Crystal; Space group; Case; Functional; Remark; Result
SiClCH₃ adsorbed on the Mo (110) facet; -; -; optB88-vdW//rev-vdW-DF2; "the same calculation in rev-vdW-DF2 missed its lab check; some starts fell apart, so it may be short-lived"; E_f (vs. CH₄(g), SiH₄(g), HCl(g), H₂(g)) -1.78 eV
gaseous HfCl3(Me-amd); -; name: trichloro(N,N'-dimethylacetamidinato)hafnium; ωB97M-V without VV10//ωB97X-D3(BJ); not checked against measurements; mean static electronic polarizability volume α′ 21.6 Å3
Hf(NEt2)4 adsorbed on hydroxylated α-Al2O3(0001), with 15.3 bridging OH per nm²; -; non-dissociative adsorption, θ = 0.73 nm⁻²; r²SCAN+rVV10; -; "closest-contact distance between adsorbate H and surface H atoms not bonded to each other 1.96 Å; largest change in Hf–N bond distance upon adsorption 0.029 Å; largest change in C–N bond distance upon adsorption 0.013 Å; largest change in C–H bond distance upon adsorption -0.011 Å"
gaseous AuCl(NH3); -; name: amminechlorogold; ωB97X-D3(BJ); -; "r(Au-Cl) 2.240 Å; r(Au-N) 2.097 Å; Cl–Au–N valence angle 180 deg"
fourth transition state in the aqueous cleavage of the Si-N bond of Si(NH2)(OH)2-NH2 (a cluster model of silicon nitride) by water (helped by H3PO4); -; "3 further explicit waters, etchant at 1 mol/L, associative path; at this point: Si-N breaks"; B3LYP-D4/C-PCM; -; "Si–N distance to the leaving group 2.816 Å; modulus of the imaginary frequency ωi 141 cm^-1"
gas-phase reaction Hf(CH3)2Cp2 + cyclo[NHSiH2NHSiH2] → Hf(cyclo[NSiH2NHSiH2])(CH3)Cp2 + CH4; -; "second reactant: a molecular model of a silazane ring of two Si; surface modeled: silicon nitride"; PW6B95-D3(BJ)//ωB97X-D3(BJ); "not checked against measurements; a structure keeps a stray imaginary mode"; enthalpy change of the reaction at 298 K -146.5 kJ/mol
Al₃Zr (zirconium trialuminide); I4/mmm, tetragonal; Zr lattice sites left vacant at random, Al3Zr-type structure, defects on 12% of Zr positions, 2.9 per 100 lattice sites overall; DFT (PBEsol); -; electronic density of states at the Fermi energy, N(EF) 0.28 states/(eV atom)
beta-gallium sesquioxide; C2/m, monoclinic; W_{Ga} center, Ga_oct site, q = +3, 1×10²⁰ defects cm⁻³, without phonon-electron scattering, cell with b < c < a; r²SCAN + T-matrix and Boltzmann transport; "this method missed its lab check on dopants that give free carriers; the defect's scattering is probably a little low; the change in the bonds probably reaches beyond the atoms calculated"; "a-axis phonon thermal conductivity at room temperature 8.45 W/(m K); b-axis lattice thermal conductivity κ_lat at room temperature 13.0 W/(m K); lattice contribution to the thermal conductivity normal to both the a and b axes at room temperature 11.1 W/(m K)"
single Mg atom on suspended monolayer h-BN with a six-atom nanopore (one ring missing), 6 rim atoms each saturated by one H; -; -; rev-vdW-DF2 on r²SCAN+rVV10 geometries; the same calculation in r2SCAN+rVV10 missed its lab check; "−ΔE_ads at the most stable site, relative to the free atom 0.15 eV; ETS (through-sheet penetration, free atom = 0) 1.76 eV; ΔE at the most stable site, relative to an adatom on the defect-free sheet 0.00 eV; transition-state energy for passing through the sheet, relative to an adatom on the pristine sheet 1.91 eV"
a-GaZnO (Ga:Zn = 5:1); -; "Ga atom (bonded to 5 O; 2.88 Å from the defect) at an O vacancy holding two H (charge 0; as two H on metals; the missing O was bonded to 2 Ga and 2 Zn; nearest metals Zn at 1.8 Å, Ga at 2.0 Å, Ga at 2.1 Å, Zn at 2.3 Å and Ga at 3.3 Å)"; HSE06 on r²SCAN geometries; "such values missed their lab check; a learned potential made the glass"; ⁷¹Ga QCC (C_Q) -21.6 MHz
otherwise hydrogen-covered silicon (110) surface; -; reaction SiH3CH3(g) → SiH2CH3* + H* (dissociative adsorption) at two top atoms that surface each other across a trough (bare Si and bare Si), 1.25 nm² supercell; r²SCAN+rVV10; -; "ΔE_ZPE of the intrinsic activation barrier (adsorbed state → TS) -0.02 eV; zero-point energy correction to the transition-state energy relative to the separated reactants 0.01 eV; zero-point energy correction to the adsorption energy before reaction 0.03 eV; ZPE(product) − ZPE(separated reactants) 0.06 eV"
gaseous W(CO)4(PF3); -; name: tetracarbonyl(trifluorophosphine)tungsten; r²SCAN-D4//ωB97X-D3(BJ); not checked against measurements; "IE_v 8.63 eV; IE_ad 8.48 eV; EA_v 2.15 eV; AEA 2.46 eV; negative-ion vertical detachment energy 2.66 eV"
one gold atom on an unsupported, defect-free monolayer of 1T-PtSe₂; -; transition-state structure for through-plane migration across the sheet; r²SCAN+rVV10; -; "atom-to-midplane distance of the sheet 0.48 Å; Bader charge on the Au atom 0.10 e; μ_Au (Hirshfeld) 0.03 Bohr magnetons; total spin moment M_tot 1 Bohr magnetons; minimum Au–Se distance 2.41 Å; minimum Au–Pt distance 2.49 Å"
reaction iPr-amd* → CH3CH(CH3)NCCH3* + CH3CH(CH3)N* on Si-terminated CoSi2(111); -; iPr-amd: N,N'-diisopropylacetamidinate; r²SCAN+rVV10//rev-vdW-DF2; the same calculation in rev-vdW-DF2 missed its lab check; activation energy (Ea) relative to the adsorbed reactant state 0.95 eV
glassy InGaZnO₄; -; "O atom (bonded to 1 In, 1 Ga and 1 Zn; 1.58 Å from the defect) at interstitial H (charge -1; as a hydroxyl; nearest metals Zn at 2.2 Å, Ga at 2.2 Å, Ga at 2.6 Å, Zn at 2.8 Å and In at 3.1 Å)"; LAK on r²SCAN geometries; "such values missed their lab check; a learned potential made the glass; metals trap two of the electrons, and in HSE06 such forms are almost never as stable as charge +1; includes a lasting rearrangement of the glass"; NQCC C_Q for ¹⁷O 3.84 MHz
otherwise clean Si₀.₇₅Ge₀.₂₅(001) 2×1 surface; -; reaction H* + H* → H2(g) (recombinative desorption) at neighbouring atoms of two dimers in one row (Si-H and Si-H), 2.41 nm² supercell; RPBE//r²SCAN+rVV10; "r2SCAN+rVV10 missed its lab check on barriers; one random arrangement of the alloy"; "Ea 1.80 eV; ΔE‡_rev (adsorbed products) 0.38 eV"
SiClI adsorbed on Si-terminated ZrSi2(021) (axes c < a < b); -; -; rev-vdW-DF2; -; "q_ads (Bader) -0.27 e; adsorption-induced work function change at a coverage of one adsorbate per 0.92 nm² 0.08 eV; highest harmonic wavenumber of the adsorbate 481 cm^-1"
rutile TiO2 with 1 Sn for Ti in 8 formula units; -; (101) film clamped to the lattice of IrO2, space group P-1; r²SCAN+rVV10; "not checked against measurements; for one orientation of the dopants"; "O weight at the valence band maximum (VBM) 0.98; Ti weight at the conduction band minimum (CBM) 0.93; O weight at the conduction band minimum (CBM) 0.06"
gas-phase dissociative ionization e⁻ + CNMe → CN + CH3⁺ + 2 e⁻; -; parent molecule: methyl isocyanide; B2GP-PLYP-D3(BJ)//ωB97X-D3(BJ); this method's mean absolute error is over its lab check's limit; reaction threshold energy from thermochemistry at 0 K 14.08 eV
gaseous PCl; -; -; PBE0-D3(BJ); -; "d(P-Cl), centre to ligand 2.015 Å; IAO atomic charge at the P center 0.17 e; q_Bader(P), central atom 0.58 e"
gas-phase reaction Zn(C2H5)I → ZnHI + C2H4; -; -; CCSD(T)//PBE0-D3(BJ); not checked against measurements; reaction enthalpy ΔrH at T = 298 K 114.5 kJ/mol
bare TiN(100); -; "reaction RuCp2 → C10H9Ru* + H* (by C-H scission, on the surface's metal atoms; RuCp2 = bis(cyclopentadienyl)ruthenium) at a full inhibitor layer of pyridine (bound by pyridine → C5H4N* + ½ H2; 4.5 per nm²), 1.78 nm² cell, gas at 10 Pa"; transition-state theory on r²SCAN+rVV10; "not checked against measurements; from a constrained structure, not a true saddle; other bonds change too; with estimated vibrations"; "lg(A/s⁻¹) for the forward reaction of the adsorbed reactant, T = 250 °C 12.8; lg(k/s⁻¹) for the reaction starting from the adsorbed state, 250 °C -31.5"
S-site Se in free-standing 1T-HfS₂ single layer; -; -; rev-vdW-DF2; -; charge state with the lowest formation energy at midgap EF 0.00 e
a-InGaO (In:Ga = 3:1); -; "17 O atoms (those within 4 Å of the defect) at an O vacancy holding two H (charge 0; as two H on metals; the missing O was bonded to 3 In; nearest metals In at 1.9 Å, In at 2.1 Å, In at 2.1 Å, In at 3.7 Å and In at 3.7 Å)"; r2SCAN meta-GGA; "not checked against measurements; a learned potential made the glass"; average initial-state O 1s BE shift vs. the same atoms in the defect-free cell 0.07 eV